formula; space group; case; functional; E_vac − E_CBM [eV]
ordered Sn0.5Ge0.5S0.5Se0.5; P2_1/m, no. 11; two-dimensional crystal, layer number N = 1; HSE06@PBE; 3.61